Calculations on Ca2 N1 (P-3m1) with r2SCAN+rVV10 yield a colour parameter L* of 50, an a* value of -1, a CIELAB yellow-blue coordinate b* of -4 and a chroma (C*$_{ab}$) of 5.

Calculations on MgRhSi (Pnma) with r2SCAN meta-GGA yield a colour parameter L* of 78, an a* value of 2, a CIELAB yellow-blue coordinate b* of 9 and a chroma (C*$_{ab}$) of 10.

With r2SCAN meta-GGA, we obtain for Ge2 Ho1 Pt1 (Immm) a colour parameter L* of 75, an a* value of 0.00, a CIELAB yellow-blue coordinate b* of 1 and a chroma (C*$_{ab}$) of 1.

With r2SCAN meta-GGA, we obtain for Cu1 Ti1 Zn2 (F-43m) a colour parameter L* of 71, an a* value of 0.00, a CIELAB yellow-blue coordinate b* of 6 and a chroma (C*$_{ab}$) of 6.